Calculated properties

compound	case	functional	remark	result
α-cristobalite SiO2(101) with 4.9 single silanols per nm²	reaction O-La(C5H5)2* + H2O → O-La(C5H5)(OH)* + CpH (co-reactant's ligand exchange; following O-H* + LaCp3 → O-La(C5H5)2* + CpH; the grafted La is bonded to two O and two OH of the surface), 1.63 nm² cell	transition-state theory on HSE06-D3(BJ)//r²SCAN+rVV10	r2SCAN+rVV10 missed its lab check on barriers; a lower path may exist	log10 of the barrier-crossing rate in s⁻¹ per vacant site from the gas phase at 100 °C and 1 Torr -0.3; log10 of the barrier-crossing rate in s⁻¹ per vacant site from the gas phase at 200 °C and 1 Torr 0.4; log10 of the barrier-crossing rate in s⁻¹ per vacant site from the gas phase at 300 °C and 1 Torr 0.9; log10 of the barrier-crossing rate in s⁻¹ per vacant site from the gas phase at 400 °C and 1 Torr 1.3; log10(k/s⁻¹) from the adsorbed state at 100 °C 0.8; log10(k/s⁻¹) from the adsorbed state at 200 °C 3.5
bare monoclinic HfO2 (-111) slab	band of the skeletal bend at Si bonded to two C, N and O (mixed with the antisymmetric Hf-O stretch of O bonded to two Hf and Si; the higher in wavenumber of 2 such; one mode per cell) at the reacting site after the step SiMe2(NMe2)2 → SiMe2(NMe2)* + NMe2*, cell area 1.3 nm²	DFT (PBEsol)	not checked against measurements; the product may have lower forms; less sure, as it couples to atoms that were held; rough, from few k-points	sum of the two in-plane components of the infrared intensity per cell 250 km/mol